First-principles data

| formula | symmetry | case | method | workfunction [eV] |
|---|---|---|---|---|
| Ag4 Ga5 Zn2 | C2/m | (100)-oriented surface, 9.5 Å thick film | LDA | 4.58 |
| TaV5W6 | - | (001) film, about 13 Å thick ({110} on the underlying cubic axes), with Ti for the outermost V | r2SCAN | 4.86 |